delta′-SrSiO3, Cr substituting for Si by the study of a defect (r2SCAN, against HSE06's band edges) => defect's formation energy in mid-gap, under the growth that favours it 0.72 eV
Cu2CdGeSeS3 (space group Cm), interstitial Be by the study of a defect (r2SCAN, against HSE06's band edges) => defect's formation energy in mid-gap, under the growth that favours it 2.83 eV, interstitial's formation energy in mid-gap, from its element 1.00 eV